Computed values

wurtzite GaN in P6$_{3}$mc, Mg$_{\mathrm{Ga}}$-Be$_{\mathrm{i}}$ associate, charge +1, Cs symmetry, atom: the defect's Be, with 3 N, 4 Ga and 1 Mg as neighbours by r2SCAN => single-atom (Einstein) wavenumber (stiffest axis, with all other atoms held) 758 cm-1, single-atom (Einstein) wavenumber (middle axis, with all other atoms held) 706 cm-1, single-atom (Einstein) wavenumber (softest axis, with all other atoms held) 501 cm-1
4H-SiC in P63mc, C on Si's site next to a vacancy of Si, 4H polytype, charge -2, Cs symmetry, atom: the defect's C, with 4 C as neighbours by r2SCAN (remark: the ground state's spin is unsure; further local modes may be missing) => single-atom (Einstein) wavenumber (stiffest axis, with all other atoms held) 759 cm-1, single-atom (Einstein) wavenumber (middle axis, with all other atoms held) 677 cm-1, single-atom (Einstein) wavenumber (softest axis, with all other atoms held) 609 cm-1